Relaxed structures from a DFT study of C on Si's site next to a vacancy of Si in SiC (P63mc)

They can include metastable forms and reference structures, such as a clean host or a free molecule. Learned potentials proposed many of the starting structures, and made any amorphous part.

A periodic cell (C81Si78), relaxed in HSE06:
159
Lattice="-6.1558 10.6622 0 7.6948 -2.6655 -10.0772 -12.3116 -5.3311 0" pbc="T T T"
Si 0 -5.33 -10.073
Si 7.65 -2.674 -10.076
Si 3.113 -0.034 -10.072
Si 6.127 -0.031 -10.075
Si -3.059 5.41 -10.069
Si -0.016 5.38 -10.071
C 4.792 -2.552 -8.54
C -6.152 -5.317 -8.192
C -3.082 -5.332 -8.191
C -7.693 -2.661 -8.188
C -4.617 -2.664 -8.193
C -1.544 -2.668 -8.189
C 1.391 -2.58 -8.248
C -9.232 -0.001 -8.189
C -6.156 -0.001 -8.192
C -3.076 0 -8.19
C -0.003 0.007 -8.189
C 3.073 0.01 -8.191
C -10.767 2.665 -8.194
C -7.698 2.664 -8.19
C -4.625 2.657 -8.188
C -1.536 2.66 -8.188
C 1.539 2.668 -8.189
C -3.087 5.157 -8.231
C -6.164 5.325 -8.182
C -0.001 5.325 -8.19
Si -4.622 -6.22 -7.565
Si -3.083 -3.554 -7.559
Si -6.154 -3.548 -7.559
Si -7.693 -0.887 -7.556
Si -4.616 -0.888 -7.562
Si -1.536 -0.891 -7.559
Si 4.605 -0.898 -7.627
Si -9.234 1.775 -7.561
Si -6.16 1.771 -7.559
Si -3.079 1.779 -7.559
Si 0.001 1.778 -7.555
Si 3.08 1.782 -7.56
Si -7.702 4.44 -7.557
Si 1.541 4.445 -7.56
Si -0.024 7.107 -7.626
Si -0.007 -3.57 -7.544
Si 1.546 -0.876 -7.548
Si -4.64 4.436 -7.539
Si -1.528 4.44 -7.542
C -7.697 -6.24 -5.712
C -9.232 -3.555 -5.666
C -6.154 -3.553 -5.661
C -3.081 -3.554 -5.661
C -10.773 -0.887 -5.665
C -7.691 -0.887 -5.659
C -4.618 -0.89 -5.667
C -1.539 -0.891 -5.665
C 1.534 -0.886 -5.66
C -12.331 1.784 -5.713
C -9.238 1.775 -5.667
C -6.159 1.773 -5.661
C -3.08 1.776 -5.664
C 0.001 1.775 -5.66
C -10.773 4.443 -5.671
C -7.699 4.441 -5.662
C -1.537 4.43 -5.655
C -6.168 7.103 -5.653
C -4.628 4.429 -5.649
C -3.083 7.094 -5.462
Si -6.16 -5.337 -5.058
Si -3.078 -0.002 -5.052
Si 3.081 -0.007 -5.054
Si -13.841 2.669 -5.052
Si -10.782 2.665 -5.061
Si -0.004 5.336 -5.053
Si -7.694 -2.665 -5.039
Si -4.614 -2.662 -5.032
Si -1.549 -2.663 -5.029
Si -9.233 0 -5.04
Si -6.15 0 -5.031
Si -0.006 0.001 -5.034
Si -7.699 2.664 -5.04
Si -4.62 2.652 -5.028
Si -1.539 2.655 -5.032
Si 1.54 2.666 -5.041
Si -9.237 5.331 -5.041
Si -6.162 5.327 -5.028
Si -3.082 5.301 -5.037
Si -4.639 8.002 -5.042
C -9.232 -5.332 -3.16
C -10.771 -2.665 -3.153
C -12.31 0.002 -3.159
C -9.227 0.001 -3.15
C -3.074 0.001 -3.177
C -10.776 2.664 -3.164
C -7.694 2.665 -3.153
C -12.313 5.335 -3.161
C -9.236 5.332 -3.153
C -7.692 -2.664 -3.15
C -4.607 -2.652 -3.135
C -6.139 0.003 -3.135
C -0.01 0.002 -3.139
C -13.843 2.671 -3.15
C -4.614 2.651 -3.131
C -1.541 2.654 -3.138
C -6.16 5.329 -3.14
C -3.078 5.32 -3.138
C -7.706 8.006 -3.132
C -4.624 7.999 -3.142
Si -10.778 -4.443 -2.525
Si -7.696 -4.441 -2.523
Si -12.314 -1.781 -2.525
Si -9.232 -1.777 -2.519
Si -6.154 -1.776 -2.513
Si -3.077 -1.733 -2.488
Si -13.849 0.89 -2.524
Si -10.769 0.888 -2.524
Si -7.683 0.89 -2.521
Si -4.578 0.869 -2.489
Si -1.566 0.872 -2.504
Si -6.154 3.547 -2.516
Si -3.077 3.548 -2.507
Si -15.389 3.554 -2.524
Si -12.305 3.56 -2.522
Si -9.234 3.553 -2.526
Si -10.77 6.23 -2.523
Si -7.701 6.225 -2.515
Si -4.617 6.218 -2.518
Si -6.16 8.887 -2.509
C -10.805 -4.444 -0.629
C -12.328 -1.803 -0.63
C -9.234 -1.779 -0.624
C -6.159 -1.777 -0.622
C -3.07 -1.558 -0.556
C -4.423 0.791 -0.561
C -1.693 0.802 -0.584
C -13.844 0.893 -0.628
C -10.762 0.883 -0.628
C -7.651 0.889 -0.63
C -6.138 3.533 -0.623
C -15.389 3.555 -0.628
C -12.3 3.569 -0.626
C -9.228 3.557 -0.628
C -3.076 3.559 -0.617
C -13.859 6.223 -0.626
C -7.707 6.246 -0.622
C -4.615 6.22 -0.623
C -10.755 6.26 -0.627
C -6.153 8.884 -0.618
Si -10.779 -2.668 -0.003
Si -15.385 0.004 0
Si -12.312 -0.011 -0.005
Si -9.21 -0.002 -0.001
Si -6.08 -0.016 0
C -3.054 0.02 -0.022
Si -16.927 2.666 0
Si -13.844 2.673 -0.005
Si -10.767 2.666 -0.002
Si -7.684 2.663 0
Si -15.404 5.331 -0.003
Si -9.234 5.341 0
Si -6.154 5.333 -0.001
Si -12.305 5.353 0.001

A periodic cell (C81Si78, charge +1, net moment 1 μB), relaxed in HSE06:
159
Lattice="-6.1558 10.6622 0 7.6948 -2.6655 -10.0772 -12.3116 -5.3311 0" pbc="T T T"
Si -0.014 -5.341 -10.073
Si -0.001 5.36 -10.071
Si -3.11 -5.343 -10.039
C -9.201 -0.219 -8.258
C -6.044 -5.513 -8.186
C -7.655 -2.738 -8.193
C -4.609 -2.684 -8.196
C -1.564 -2.694 -8.187
C 1.514 -2.672 -8.189
C 4.554 -2.674 -8.2
C -6.14 -0.018 -8.193
C -3.07 -0.001 -8.194
C 0 -0.006 -8.191
C 3.095 -0.006 -8.189
C -7.557 2.727 -8.244
C -4.613 2.656 -8.192
C -1.525 2.689 -8.192
C 1.539 2.667 -8.187
C -11.121 3.278 -8.189
C -6.196 5.32 -8.183
C -3.098 5.325 -8.19
C 0.029 5.415 -8.181
C -3.236 -5.417 -8.095
Si -0.02 -3.561 -7.553
Si -4.605 -0.897 -7.56
Si -1.542 -0.901 -7.558
Si 1.538 -0.896 -7.558
Si -3.067 1.783 -7.561
Si 0 1.776 -7.56
Si 3.082 1.769 -7.558
Si -4.638 4.429 -7.555
Si -1.536 4.474 -7.556
Si -3.12 7.094 -7.556
C -4.488 -6.195 -7.475
Si -6.102 -3.596 -7.548
Si -3.1 -3.578 -7.534
Si -7.648 -0.928 -7.549
Si 4.61 -0.928 -7.547
Si -6.145 1.746 -7.544
Si -7.748 4.421 -7.521
Si 1.535 4.458 -7.545
Si -0.055 7.203 -7.519
C -10.743 4.463 -5.862
C -7.696 -6.224 -5.666
C -9.232 -3.556 -5.665
C -6.145 -3.563 -5.673
C -10.774 -0.886 -5.662
C -7.681 -0.902 -5.665
C -4.614 -0.894 -5.668
C -1.536 -0.887 -5.664
C 1.539 -0.889 -5.664
C -12.318 1.794 -5.659
C -6.144 1.769 -5.658
C -3.072 1.779 -5.667
C 0.002 1.779 -5.666
C -4.618 4.44 -5.662
C -1.536 4.453 -5.666
C -6.159 7.109 -5.658
C -3.087 7.109 -5.659
C -3.071 -3.544 -5.65
C -7.686 4.441 -5.649
C -9.219 1.779 -5.484
Si -6.139 -5.341 -5.092
Si -10.774 2.694 -5.096
Si -9.226 5.337 -5.066
Si -7.693 -2.674 -5.041
Si -4.611 -2.664 -5.032
Si -1.532 -2.656 -5.029
Si -12.31 0.005 -5.041
Si -9.225 -0.025 -5.047
Si -6.151 -0.006 -5.034
Si -3.078 0 -5.048
Si 0.001 0.003 -5.045
Si 3.075 0.001 -5.042
Si -7.667 2.671 -5.032
Si -4.609 2.665 -5.037
Si -1.536 2.672 -5.049
Si 1.539 2.665 -5.044
Si -6.151 5.333 -5.034
Si -3.081 5.33 -5.038
Si -4.625 8 -5.031
Si -1.552 7.999 -5.029
C -9.235 -5.331 -3.153
C -10.774 -2.665 -3.154
C -7.697 -2.669 -3.151
C -12.311 0.006 -3.155
C -3.088 -0.001 -3.163
C -0.001 0.008 -3.154
C -10.77 2.687 -3.183
C -1.538 2.672 -3.16
C -12.295 5.32 -3.192
C -9.241 5.33 -3.172
C -4.622 -2.665 -3.149
C -9.232 -0.011 -3.144
C -6.159 -0.004 -3.148
C -13.854 2.666 -3.15
C -7.683 2.667 -3.138
C -4.613 2.667 -3.147
C -6.157 5.334 -3.147
C -3.079 5.33 -3.148
C -7.69 8.009 -3.135
C -4.626 8.004 -3.136
Si -1.553 0.89 -2.553
Si -10.774 -4.436 -2.528
Si -7.686 -4.449 -2.541
Si -12.309 -1.775 -2.529
Si -9.242 -1.787 -2.506
Si -6.161 -1.779 -2.516
Si -3.084 -1.774 -2.52
Si -13.852 0.889 -2.521
Si -10.769 0.898 -2.539
Si -7.696 0.887 -2.518
Si -4.624 0.889 -2.524
Si -15.391 3.555 -2.522
Si -12.311 3.556 -2.532
Si -9.229 3.559 -2.53
Si -6.149 3.558 -2.512
Si -3.074 3.552 -2.519
Si -10.773 6.218 -2.53
Si -7.695 6.227 -2.523
Si -4.618 6.22 -2.52
Si -6.157 8.91 -2.498
C -1.577 0.895 -0.67
C -10.772 -4.43 -0.623
C -12.314 -1.78 -0.629
C -9.259 -1.79 -0.593
C -6.171 -1.781 -0.621
C -13.85 0.886 -0.627
C -10.774 0.894 -0.638
C -7.706 0.885 -0.622
C -4.635 0.889 -0.629
C -3.069 3.546 -0.611
C -15.386 3.553 -0.631
C -12.31 3.554 -0.635
C -9.231 3.563 -0.631
C -6.153 3.559 -0.618
C -13.847 6.215 -0.642
C -10.776 6.219 -0.633
C -7.692 6.241 -0.622
C -4.616 6.219 -0.63
C -9.245 8.888 -0.625
C -6.155 8.948 -0.562
Si -12.332 -5.222 -0.012
Si -12.31 0.001 -0.012
Si -9.245 -0.003 0
Si -6.172 -0.004 -0.001
Si -3.107 -0.001 -0.016
Si -1.524 2.644 -0.029
Si -16.92 2.679 -0.01
Si -13.846 2.663 -0.006
Si -10.769 2.67 -0.008
Si -7.696 2.666 -0.004
Si -4.619 2.663 -0.001
Si -15.395 5.319 -0.021
Si -12.312 5.327 -0.005
Si -9.231 5.342 -0.006
Si -6.156 5.339 0.001
Si -3.073 5.325 -0.005
Si -10.786 7.994 -0.004

A periodic cell (C81Si78), relaxed in HSE06:
159
Lattice="-6.1558 10.6622 0 7.6948 -2.6655 -10.0772 -12.3116 -5.3311 0" pbc="T T T"
Si -0.016 -5.339 -10.073
Si -7.69 -2.669 -10.075
Si 1.531 -2.667 -10.076
Si 4.613 -2.662 -10.075
Si 3.084 -0.001 -10.072
Si 0.003 5.349 -10.072
Si -4.607 -7.938 -10.036
Si -6.128 -5.343 -10.047
Si -3.117 -5.349 -10.041
C -9.213 -0.206 -8.26
C -7.539 2.732 -8.253
C -7.668 -2.702 -8.187
C -4.614 -2.658 -8.194
C -1.569 -2.696 -8.188
C 1.523 -2.67 -8.187
C 4.594 -2.665 -8.187
C -6.141 -0.007 -8.191
C -3.068 0.005 -8.194
C 0.001 -0.01 -8.191
C 3.106 -0.002 -8.185
C -4.604 2.662 -8.192
C -1.527 2.683 -8.193
C 1.536 2.66 -8.189
C -10.963 3.036 -8.16
C -6.205 5.322 -8.184
C -3.094 5.332 -8.189
C 0.019 5.384 -8.183
C -6.007 -5.4 -8.122
C -3.272 -5.429 -8.117
C -4.646 -6.187 -7.566
Si -0.021 -3.561 -7.557
Si -4.605 -0.887 -7.559
Si -1.545 -0.904 -7.559
Si 1.548 -0.893 -7.558
Si 4.656 -0.898 -7.55
Si -3.064 1.785 -7.56
Si -0.001 1.773 -7.56
Si 3.086 1.776 -7.558
Si -4.641 4.437 -7.558
Si -1.535 4.467 -7.558
Si -3.095 7.108 -7.556
Si -6.119 -3.577 -7.549
Si -3.122 -3.589 -7.549
Si -7.659 -0.907 -7.549
Si -6.139 1.757 -7.548
Si -7.782 4.418 -7.537
Si 1.53 4.451 -7.549
Si 0.004 7.176 -7.532
C -10.786 4.458 -5.883
C -7.701 -6.22 -5.664
C -9.234 -3.551 -5.664
C -6.154 -3.544 -5.661
C -3.083 -3.546 -5.66
C -10.778 -0.888 -5.663
C -7.686 -0.891 -5.663
C -4.614 -0.885 -5.663
C -1.54 -0.889 -5.664
C 1.536 -0.888 -5.664
C -12.326 1.782 -5.658
C -6.146 1.775 -5.659
C -3.073 1.78 -5.664
C -0.001 1.777 -5.665
C -7.7 4.442 -5.66
C -4.622 4.443 -5.663
C -1.54 4.448 -5.665
C -6.163 7.109 -5.662
C -3.087 7.109 -5.659
C -9.231 1.783 -5.485
Si -6.146 -5.333 -5.096
Si -10.788 2.7 -5.118
Si -9.257 5.326 -5.094
Si -7.695 -2.664 -5.039
Si -4.618 -2.66 -5.034
Si -1.543 -2.662 -5.036
Si -9.232 -0.019 -5.048
Si -6.152 0 -5.033
Si -3.077 0.003 -5.039
Si -0.002 0.001 -5.041
Si 3.075 0.001 -5.043
Si -7.676 2.674 -5.041
Si -4.611 2.668 -5.035
Si -1.537 2.67 -5.041
Si 1.537 2.665 -5.041
Si -6.162 5.332 -5.043
Si -3.082 5.331 -5.039
Si -0.002 5.337 -5.04
Si -4.626 7.999 -5.036
Si -1.549 8 -5.037
C -9.236 -5.33 -3.155
C -10.777 -2.666 -3.152
C -12.313 0.004 -3.153
C -0.002 0.005 -3.151
C -13.855 2.667 -3.152
C -10.776 2.689 -3.189
C -1.537 2.67 -3.152
C -12.299 5.326 -3.19
C -9.249 5.328 -3.186
C -6.161 5.331 -3.154
C -7.7 -2.663 -3.148
C -4.62 -2.66 -3.147
C -9.235 -0.008 -3.144
C -6.157 0 -3.146
C -3.079 0.003 -3.15
C -7.686 2.668 -3.143
C -4.611 2.668 -3.143
C -3.079 5.328 -3.148
C -7.695 8.004 -3.142
C -4.626 8.001 -3.143
Si -10.775 -4.44 -2.521
Si -7.687 -4.446 -2.541
Si -12.312 -1.774 -2.52
Si -9.246 -1.785 -2.504
Si -6.161 -1.776 -2.515
Si -3.081 -1.773 -2.515
Si -13.853 0.891 -2.521
Si -10.773 0.902 -2.542
Si -7.698 0.888 -2.519
Si -4.618 0.89 -2.515
Si -1.54 0.894 -2.52
Si -15.391 3.555 -2.525
Si -12.312 3.56 -2.536
Si -9.235 3.559 -2.538
Si -6.151 3.557 -2.514
Si -3.069 3.551 -2.507
Si -10.775 6.219 -2.533
Si -7.703 6.221 -2.533
Si -4.62 6.218 -2.524
Si -6.159 8.902 -2.5
C -10.769 -4.439 -0.626
C -12.314 -1.773 -0.627
C -9.26 -1.79 -0.596
C -6.168 -1.779 -0.619
C -13.851 0.89 -0.626
C -10.774 0.898 -0.639
C -7.703 0.884 -0.622
C -4.622 0.888 -0.621
C -1.544 0.895 -0.629
C -3.061 3.545 -0.6
C -15.387 3.551 -0.634
C -12.31 3.557 -0.636
C -9.231 3.561 -0.635
C -6.151 3.554 -0.619
C -13.843 6.217 -0.645
C -10.773 6.221 -0.634
C -7.694 6.231 -0.63
C -4.616 6.213 -0.635
C -9.238 8.89 -0.621
C -6.153 8.923 -0.583
Si -12.311 0.005 -0.007
Si -9.246 -0.005 -0.001
Si -13.847 2.667 -0.005
Si -10.77 2.672 -0.009
Si -7.696 2.664 -0.005
Si -15.391 5.322 -0.022
Si -12.31 5.331 -0.006
Si -9.231 5.339 -0.007
Si -6.156 5.334 -0.002
Si -10.78 7.998 -0.002
Si -4.612 8.004 -0.015

A periodic cell (C81Si78, net moment 2 μB), relaxed in HSE06:
159
Lattice="-6.1558 10.6622 0 7.6948 -2.6655 -10.0772 -12.3116 -5.3311 0" pbc="T T T"
Si 0.012 -5.314 -10.053
Si -6.172 -0.007 -10.062
Si -3.062 -0.008 -10.06
Si -7.696 2.647 -10.056
C -6.153 -5.331 -8.193
C -3.078 -5.331 -8.19
C -7.698 -2.669 -8.189
C -4.618 -2.667 -8.191
C -1.537 -2.664 -8.189
C 1.539 -2.664 -8.193
C 4.618 -2.661 -8.189
C -9.238 -0.002 -8.189
C -6.161 -0.007 -8.176
C -3.078 -0.008 -8.178
C 0 0 -8.194
C 3.084 -0.001 -8.185
C -10.775 2.665 -8.19
C -7.705 2.665 -8.174
C -1.566 2.673 -8.241
C 1.535 2.666 -8.195
C -6.163 5.34 -8.173
C -3.085 5.309 -8.239
C -0.004 5.33 -8.193
C -4.637 2.665 -7.974
Si -4.617 -6.218 -7.56
Si -6.155 -3.556 -7.56
Si -3.077 -3.553 -7.561
Si 0 -3.546 -7.552
Si -7.701 -0.894 -7.554
Si -1.535 -0.89 -7.555
Si 1.544 -0.886 -7.559
Si -9.242 1.774 -7.554
Si -3.072 1.768 -7.566
Si -0.012 1.783 -7.583
Si 3.075 1.776 -7.558
Si -1.549 4.439 -7.58
Si 1.534 4.441 -7.561
Si -4.623 4.461 -7.558
Si -3.077 7.1 -7.581
Si -0.002 7.107 -7.561
Si -4.619 -0.898 -7.545
Si 4.629 -0.883 -7.546
Si -6.184 1.763 -7.542
Si -7.704 4.447 -7.543
C -9.232 -3.553 -5.664
C -6.152 -3.554 -5.667
C -3.073 -3.551 -5.671
C -10.774 -0.888 -5.666
C -7.696 -0.891 -5.662
C -1.533 -0.888 -5.662
C 1.551 -0.884 -5.663
C -12.31 1.777 -5.667
C -9.236 1.775 -5.663
C -3.074 1.77 -5.658
C -0.004 1.782 -5.68
C -10.768 4.443 -5.668
C -1.545 4.441 -5.677
C -4.62 4.457 -5.652
C -6.153 7.115 -5.66
C -3.071 7.109 -5.678
C -7.665 -6.204 -5.637
C -4.616 -0.907 -5.64
C -6.169 1.77 -5.64
C -7.71 4.453 -5.638
Si -9.217 -5.327 -5.035
Si -6.111 -5.308 -5.002
Si -7.692 -2.667 -5.042
Si -4.612 -2.697 -5.019
Si -1.535 -2.662 -5.04
Si -9.235 -0.001 -5.039
Si -6.157 -0.01 -5.03
Si -3.076 -0.008 -5.036
Si 0.008 0.004 -5.045
Si -13.842 2.673 -5.043
Si -10.771 2.665 -5.045
Si -7.705 2.67 -5.029
Si -4.619 2.667 -5.047
Si -1.54 2.665 -5.044
Si 1.539 2.666 -5.046
Si -6.163 5.339 -5.033
Si -3.076 5.337 -5.041
Si -0.003 5.33 -5.046
Si -9.259 5.352 -5.018
Si -4.609 7.999 -5.043
C -10.767 -2.666 -3.153
C -7.688 -2.664 -3.157
C -12.313 0.001 -3.154
C -9.231 -0.001 -3.151
C 0.019 0.004 -3.154
C -13.826 2.7 -3.158
C -10.766 2.664 -3.164
C -4.619 2.667 -3.153
C -1.54 2.66 -3.154
C -3.077 5.343 -3.151
C -7.684 8.003 -3.154
C -4.604 8.003 -3.152
C -9.182 -5.327 -3.148
C -4.603 -2.847 -3.108
C -6.142 -0.024 -3.145
C -3.085 -0.027 -3.149
C -7.711 2.689 -3.144
C -6.186 5.338 -3.147
C -12.111 5.442 -3.058
C -9.385 5.434 -3.107
Si -10.743 -4.441 -2.518
Si -7.618 -4.429 -2.507
Si -12.31 -1.779 -2.522
Si -9.225 -1.779 -2.521
Si -6.14 -1.825 -2.519
Si -3.082 -1.819 -2.517
Si -13.842 0.908 -2.519
Si -10.771 0.891 -2.522
Si -7.695 0.888 -2.519
Si -4.613 0.884 -2.521
Si -1.535 0.877 -2.522
Si -15.371 3.562 -2.519
Si -12.265 3.596 -2.515
Si -9.271 3.591 -2.52
Si -6.161 3.559 -2.52
Si -3.078 3.558 -2.523
Si -7.736 6.238 -2.517
Si -4.626 6.225 -2.521
C -10.72 6.254 -2.549
Si -6.146 8.889 -2.523
C -10.587 6.336 -0.984
C -12.312 3.353 -0.684
C -13.984 6.305 -0.661
C -10.771 -4.446 -0.623
C -12.308 -1.778 -0.626
C -9.231 -1.774 -0.624
C -6.163 -1.769 -0.63
C -13.858 0.879 -0.623
C -10.766 0.879 -0.625
C -7.692 0.89 -0.627
C -4.614 0.89 -0.626
C -1.535 0.891 -0.628
C -15.392 3.55 -0.62
C -9.236 3.543 -0.631
C -6.154 3.554 -0.625
C -3.078 3.551 -0.628
C -7.689 6.221 -0.628
C -4.618 6.219 -0.627
C -9.227 8.898 -0.627
C -6.156 8.884 -0.627
Si -9.257 5.325 -0.074
Si -10.785 7.988 -0.074
Si -10.768 -2.668 -0.002
Si -12.311 0 -0.003
Si -9.227 0 0
Si -6.154 0.005 -0.006
Si -3.074 0.007 -0.003
Si -0.001 -0.002 -0.003
Si -7.692 2.665 -0.006
Si -4.614 2.665 -0.001
Si -1.536 2.666 -0.005
Si -6.156 5.331 -0.006
Si -3.082 5.325 -0.003
Si -7.698 7.997 -0.003
Si -4.621 7.994 -0.001

A periodic cell (C81Si78, charge -1, net moment 1 μB), relaxed in HSE06:
159
Lattice="-6.1558 10.6622 0 7.6948 -2.6655 -10.0772 -12.3116 -5.3311 0" pbc="T T T"
Si 0.005 -5.326 -10.07
Si -1.508 -2.664 -10.073
Si 0.011 -0.011 -10.072
Si 3.111 -0.041 -10.069
Si 6.125 -0.033 -10.075
Si -3.062 5.414 -10.054
Si -0.019 5.381 -10.072
Si 1.618 -2.687 -10.003
C 4.793 -2.562 -8.541
C -6.155 -5.319 -8.193
C -3.083 -5.331 -8.192
C -7.696 -2.663 -8.189
C -4.62 -2.665 -8.193
C -1.546 -2.672 -8.186
C 1.487 -2.64 -8.191
C -9.232 -0.001 -8.19
C -6.157 -0.001 -8.193
C -3.076 0.001 -8.191
C 0.003 0.006 -8.186
C 3.068 0.004 -8.192
C -10.764 2.663 -8.195
C -7.697 2.666 -8.191
C -4.625 2.661 -8.188
C -1.534 2.661 -8.188
C 1.538 2.666 -8.19
C -3.081 5.176 -8.231
C -6.164 5.331 -8.184
C 0.001 5.323 -8.192
Si -4.623 -6.22 -7.569
Si -6.156 -3.55 -7.562
Si -3.077 -3.551 -7.563
Si 0.042 -3.541 -7.563
Si -7.694 -0.889 -7.558
Si -4.616 -0.888 -7.565
Si -1.53 -0.894 -7.566
Si 1.546 -0.938 -7.566
Si 4.596 -0.914 -7.636
Si -9.233 1.777 -7.563
Si -6.157 1.775 -7.562
Si -3.079 1.782 -7.564
Si 0 1.77 -7.561
Si 3.076 1.772 -7.564
Si -7.696 4.447 -7.561
Si -1.54 4.449 -7.551
Si 1.539 4.443 -7.563
Si -4.627 4.454 -7.551
Si -0.031 7.109 -7.634
C -7.7 -6.242 -5.715
C -9.233 -3.555 -5.668
C -6.157 -3.553 -5.663
C -3.084 -3.553 -5.663
C -10.773 -0.887 -5.667
C -7.692 -0.887 -5.66
C -4.619 -0.889 -5.669
C -1.541 -0.889 -5.667
C 1.529 -0.885 -5.662
C -12.334 1.785 -5.715
C -9.238 1.776 -5.668
C -6.16 1.774 -5.663
C -3.081 1.777 -5.667
C -0.001 1.777 -5.662
C -10.775 4.443 -5.674
C -7.7 4.442 -5.665
C -4.628 4.433 -5.654
C -1.539 4.433 -5.659
C -6.171 7.107 -5.656
C -3.087 7.099 -5.451
Si -6.164 -5.338 -5.063
Si -3.078 -0.001 -5.054
Si 3.073 -0.012 -5.062
Si -10.785 2.665 -5.064
Si -0.008 5.337 -5.058
Si -4.638 8.002 -5.051
Si -1.537 7.999 -5.054
Si -7.696 -2.666 -5.04
Si -4.616 -2.662 -5.033
Si -1.546 -2.664 -5.035
Si -9.233 0.001 -5.04
Si -6.15 0.001 -5.03
Si -0.004 -0.001 -5.04
Si -7.698 2.666 -5.042
Si -4.621 2.657 -5.031
Si -1.54 2.658 -5.037
Si 1.538 2.665 -5.044
Si -9.237 5.332 -5.044
Si -6.161 5.334 -5.037
Si -3.085 5.309 -5.042
C -9.233 -5.332 -3.163
C -10.772 -2.665 -3.155
C -7.693 -2.663 -3.151
C -12.311 0.003 -3.161
C -9.227 0.001 -3.152
C -3.077 0.003 -3.178
C -10.776 2.664 -3.166
C -7.694 2.665 -3.155
C -12.314 5.335 -3.164
C -9.236 5.332 -3.156
C -4.61 -2.651 -3.137
C -6.141 0.004 -3.137
C -0.012 0.003 -3.142
C -13.842 2.672 -3.149
C -4.615 2.65 -3.133
C -1.543 2.656 -3.142
C -6.161 5.329 -3.144
C -3.079 5.319 -3.138
C -7.708 8.007 -3.134
C -4.629 8.001 -3.141
Si -10.779 -4.444 -2.527
Si -7.697 -4.441 -2.524
Si -12.315 -1.781 -2.527
Si -9.232 -1.776 -2.519
Si -6.155 -1.771 -2.504
Si -3.079 -1.733 -2.487
Si -13.851 0.89 -2.526
Si -10.769 0.888 -2.524
Si -7.681 0.889 -2.511
Si -4.582 0.866 -2.48
Si -1.567 0.873 -2.506
Si -6.154 3.547 -2.516
Si -3.08 3.548 -2.508
Si -15.392 3.554 -2.527
Si -12.306 3.561 -2.522
Si -9.233 3.554 -2.526
Si -10.771 6.231 -2.524
Si -7.701 6.226 -2.518
Si -4.619 6.221 -2.521
Si -6.162 8.887 -2.511
C -10.805 -4.443 -0.631
C -12.329 -1.802 -0.632
C -9.234 -1.778 -0.625
C -6.16 -1.773 -0.619
C -3.07 -1.558 -0.56
C -4.425 0.788 -0.558
C -1.692 0.802 -0.589
C -13.845 0.893 -0.628
C -10.762 0.882 -0.628
C -7.646 0.885 -0.629
C -6.139 3.532 -0.624
C -15.389 3.556 -0.629
C -12.3 3.57 -0.626
C -9.227 3.556 -0.629
C -3.077 3.558 -0.618
C -13.859 6.223 -0.628
C -7.707 6.246 -0.625
C -4.617 6.22 -0.624
C -10.755 6.261 -0.633
C -6.154 8.885 -0.619
Si -10.777 -2.666 -0.004
Si -15.387 0.002 -0.001
Si -12.311 -0.01 -0.005
C -3.051 0.02 -0.023
Si -0.046 -0.007 0
Si -13.844 2.674 -0.006
Si -10.766 2.666 -0.003
Si -15.403 5.333 -0.004
Si -9.237 5.342 0
Si -6.155 5.33 -0.001
Si -12.303 5.357 0
Si -4.617 7.997 -0.002
